We ran r2SCAN on In3Al3Ni2Co4 (No. 139) and found that its formation energy is -0.2 eV/atom.
When MoTa4Hf (No. 2) is calculated with PET-MAD-S 1.6 (machine-learned potential), the highest Γ-point phonon frequency of the simulation cell is 198.7 cm⁻¹.